Calculated properties

At the PBE0-D3(BJ)//ωB97X-D3(BJ) level, the gas-phase dissociative ionization e⁻ + IrH(CO)2 → IrH(CO)⁺ + CO + 2 e⁻ (remark: not checked against measurements) shows a thermochemical threshold energy at 0 K of 10.52 eV. At the CCSD(T)//ωB97X-D3(BJ) level, dissociative electron ionisation of an isolated GeCl2 molecule giving neutral GeCl, Cl⁺ and 2 outgoing electrons (remark: not checked against measurements) shows a thermochemical threshold energy at 0 K of 16.92 eV. According to B2GP-PLYP-D3(BJ)//ωB97X-D3(BJ), the gas-phase dissociative electron attachment e⁻ + SiCl3(NHMe) → SiCl2(NHMe) + Cl⁻ (remark: not checked against measurements) has a thermochemical threshold energy at 0 K of 1.18 eV. According to PBE0-D3(BJ)//ωB97X-D3(BJ), the gas-phase dissociative ionization e⁻ + AlCl(OMe) → Al(OMe) + Cl⁺ + 2 e⁻ (remark: not checked against measurements) has a thermochemical threshold energy at 0 K of 16.04 eV.